Calculated properties

1. SnO2-ZnO glass (molar ratio 63:37): r²SCAN with HSE06's shift (remark: a learned potential made the glass) real part of the refractive index at 633 nm 2.071
2. ZnO-Ga2O3-In2O3 glass (molar ratio 76.5:19.1:4.3): r²SCAN with HSE06's shift (remark: a learned potential made the glass) real part of the refractive index at 633 nm 1.994
3. amorphous Si33H30N29C8 at 2.342 g/cm³: r²SCAN with HSE06's shift (remark: a learned potential made the glass; this method failed a lab check: refractive index) real part of the refractive index at 633 nm 1.998
4. amorphous In56Mg21Ga16Zn7 oxide: r²SCAN with HSE06's shift (remark: a learned potential made the glass) real part of the refractive index at 633 nm 2.018
5. amorphous Sn60Zn33Al7 oxide: r²SCAN with HSE06's shift (remark: a learned potential made the glass) real part of the refractive index at 633 nm 2.056
6. amorphous Zn46In26Si15Ga13 oxide: r²SCAN with HSE06's shift (remark: a learned potential made the glass) real part of the refractive index at 633 nm 1.927
7. amorphous Sn39Zn39Ga22 oxide: r²SCAN with HSE06's shift (remark: a learned potential made the glass) real part of the refractive index at 633 nm 2.039
8. SnO2-ZnO-In2O3 glass (molar ratio 61.7:31.9:6.4): r²SCAN with HSE06's shift (remark: a learned potential made the glass) real part of the refractive index at 633 nm 2.087
9. In2O3–ZnO–Al2O3–Ga2O3 glass (70 mol% In2O3, 18.2 mol% ZnO, 7.3 mol% Al2O3, 4.5 mol% Ga2O3): r²SCAN with HSE06's shift (remark: a learned potential made the glass) real part of the refractive index at 633 nm 2.092
10. ZnO–GeO2–SnO2 glass (71 mol% ZnO, 19 mol% GeO2, 10 mol% SnO2): r²SCAN with HSE06's shift (remark: a learned potential made the glass) real part of the refractive index at 633 nm 1.965
11. In2O3–ZnO–HfO2 glass (52.7 mol% In2O3, 36.6 mol% ZnO, 10.7 mol% HfO2): r²SCAN with HSE06's shift (remark: a learned potential made the glass) real part of the refractive index at 633 nm 2.132
12. amorphous Si61La23Al16 oxynitride with 41% N: r²SCAN with HSE06's shift (remark: a learned potential made the glass) real part of the refractive index at 633 nm 1.900
13. ZnO–In2O3–WO3–SnO2 glass (78.5 mol% ZnO, 4.7 mol% In2O3, 9.4 mol% WO3, 7.3 mol% SnO2): r²SCAN with HSE06's shift (remark: a learned potential made the glass) real part of the refractive index at 633 nm 2.078
14. In2O3–ZnO–WO3 glass (36.1 mol% In2O3, 50.3 mol% ZnO, 13.6 mol% WO3): r²SCAN with HSE06's shift (remark: a learned potential made the glass) real part of the refractive index at 633 nm 2.120
15. Ga2O3–ZnO–In2O3–SiO2 glass (20.5 mol% Ga2O3, 39.7 mol% ZnO, 16.4 mol% In2O3, 23.3 mol% SiO2): r²SCAN with HSE06's shift (remark: a learned potential made the glass) real part of the refractive index at 633 nm 1.877
16. In2O3-SnO2 glass (molar ratio 65.3:34.7): r²SCAN with HSE06's shift (remark: a learned potential made the glass) real part of the refractive index at 633 nm 2.141
17. SnO2–In2O3–ZnO–Ga2O3 glass (63.2 mol% SnO2, 9.9 mol% In2O3, 19.9 mol% ZnO, 7 mol% Ga2O3): r²SCAN with HSE06's shift (remark: a learned potential made the glass) real part of the refractive index at 633 nm 2.081
18. H12Si88 glass (ρ = 2.099 g/cm³): r²SCAN with HSE06's shift (remark: a learned potential made the glass; this method failed a lab check: refractive index) real part of the refractive index at 633 nm 4.023
19. In2O3-SnO2-ZnO glass (molar ratio 42.9:42.9:14.3): r²SCAN with HSE06's shift (remark: a learned potential made the glass) real part of the refractive index at 633 nm 2.126
20. ZnO-In2O3-Ga2O3 glass (molar ratio 51.9:24.4:23.7): r²SCAN with HSE06's shift (remark: a learned potential made the glass) real part of the refractive index at 633 nm 2.041
21. Si0.7La0.16Al0.14O0.43N0.95 glass: r²SCAN with HSE06's shift (remark: a learned potential made the glass) real part of the refractive index at 633 nm 1.983
22. ZnO-In2O3-SnO2 glass (molar ratio 76.5:9.3:14.2): r²SCAN with HSE06's shift (remark: a learned potential made the glass) real part of the refractive index at 633 nm 2.102
23. amorphous Si58C37H5 at 2.605 g/cm³: r²SCAN with HSE06's shift (remark: a learned potential made the glass; this method failed a lab check: refractive index) real part of the refractive index at 633 nm 3.170
24. amorphous In63Ge18Zn14Sn5 oxide: r²SCAN with HSE06's shift (remark: a learned potential made the glass) real part of the refractive index at 633 nm 2.057
25. In2O3–GeO2 glass (77 mol% In2O3, 23 mol% GeO2): r²SCAN with HSE06's shift (remark: a learned potential made the glass) real part of the refractive index at 633 nm 2.088
26. SnO2–Ga2O3–Al2O3–In2O3 glass (81 mol% SnO2, 8.3 mol% Ga2O3, 5.4 mol% Al2O3, 5.4 mol% In2O3): r²SCAN with HSE06's shift (remark: a learned potential made the glass) real part of the refractive index at 633 nm 2.027
27. amorphous Zn68In17Si15 oxide: r²SCAN with HSE06's shift (remark: a learned potential made the glass) real part of the refractive index at 633 nm 1.947
28. SnO2-Ga2O3-In2O3 glass (molar ratio 71:20.6:8.4): r²SCAN with HSE06's shift (remark: a learned potential made the glass) real part of the refractive index at 633 nm 2.020
29. ZnO-In2O3-Ga2O3 glass (molar ratio 60.1:21:18.9): r²SCAN with HSE06's shift (remark: a learned potential made the glass) real part of the refractive index at 633 nm 2.051
30. H10N11Si79 glass (ρ = 2.235 g/cm³): r²SCAN with HSE06's shift (remark: a learned potential made the glass; this method failed a lab check: refractive index) real part of the refractive index at 633 nm 3.757
31. ZnO–Al2O3 glass (85.7 mol% ZnO, 14.3 mol% Al2O3): r²SCAN with HSE06's shift (remark: a learned potential made the glass) real part of the refractive index at 633 nm 1.908
32. In2O3-ZnO-Ga2O3 glass (molar ratio 27.9:52.9:19.1): r²SCAN with HSE06's shift (remark: a learned potential made the glass) real part of the refractive index at 633 nm 2.054